Compound	Symmetry	System	Theory	Remark	net spin magnetic moment per cell [μB]	Maximum local spin moment [μB]
InGa3TeSe3	P3m1	Br substituting for Se (site 3 of 3), 1 in 12	PBE+D3(BJ)	doubtful: the moment doesn't fit the electron count, so bands are partly filled on this k-mesh	0.556	0.050
In3GaSe2S2	R3m	point defect S_{Ga}^0, (0001) biaxial strain ε = +2.4% (indexed on the ordered crystal's axes), 32 atoms per cell	rev-vdW-DF2	doubtful	0.141	0.028
ZnIn2S4	-	Bi substituting for Zn in a sheet, under +1.2% of biaxial strain in its plane, 1 in 4	PBE+D3	doubtful	0.000	0.000
La2Cl3Br3	Pm	Se substituting for Cl (next to 4 Br, 4 Cl and 3 La), 8.33% Se	PBE+D3(BJ)	-	1	0.821
ordered Ga0.5Al0.5P	R3m	point defect Vac_{Ga}^0, periodic cell with 28 atoms	PBE	doubtful: the moment doesn't fit the electron count, so bands are partly filled on this k-mesh	1.671	0.211
β-molybdenum disilicide	-	vanadium atom occupying a Mo lattice site, with 16.7% vanadium	TPSS	doubtful	0.363	0.182
ordered Ge0.75Si0.25O2	C2/m	point defect Bi_{Ge} (site 2 of 2), with 11.1% bismuth	PBEsol	doubtful	0.925	0.221
alpha-silicon nitride	-	point defect S_{N} (site 3 of 4), sublattice concentration 1/16	LDA	-	1	0.314